DFT results

The reaction Hf(NMe2)4 → C8H23HfN4* + H* (by C-H scission; Hf(NMe2)4 = tetrakis(dimethylamido)hafnium) at a full inhibitor layer of diethyl disulfide (bound by Et2S2 → 2 C2H5S*; 2.7 per nm²) on bare (110) face of tungsten (lateral cell area 1.48 nm², under 10 Pa of gas) was studied in transition-state theory on r²SCAN+rVV10 (remark: not checked against measurements; the inhibitors move aside, over an unknown barrier; with estimated vibrations), where its log10 of the prefactor of the reaction from the adsorbed state in s⁻¹ (250 °C) equals 8.5.
The reaction [C4H10Si]* + Ru(tmm)(CO)3 → [C4H10Si]Ru(tmm)(CO)2* + CO (Ru(tmm)(CO)3 = tricarbonyl(trimethylenemethane)ruthenium) at a full inhibitor layer of butylsilane (bound by SiH3(nBu) → SiC4H10* + H2; 6.3 per nm²), less one molecule per cell, on bare Ru(0001) (1.57 nm² cell, gas at 10 Pa) was studied in transition-state theory on r²SCAN+rVV10 (remark: not checked against measurements; a structure isn't fully relaxed; from a constrained structure, not a true saddle; the reference layer relaxed to a lower form; with estimated vibrations), where its log10 of the prefactor of the reaction from the adsorbed state in s⁻¹ (250 °C) equals 12.5 and its log10 of the rate constant of the reaction from the adsorbed state in s⁻¹ (250 °C) equals -51.8.